DFT results

unsupported (101) nanosheet comprising 6 cationic layers of t-HfO₂ (P42/nmc), indices referred to a 3.6 × 3.6 × 5.2 Å cell, clean surfaces, 1 Mg substituting for Hf and 1 O vacancy per 45 Å² surface cell, dopants in the second cation layer from the surface by PBEsol on r²SCAN+rVV10 geometries (remark: the same calculation in r2SCAN+rVV10 missed its lab check; the doped film is only metastable; includes the doped film's leaving its phase with the dopants in the middle) -> segregation energy from the film's middle (negative if favorable) 0.411 eV per Mg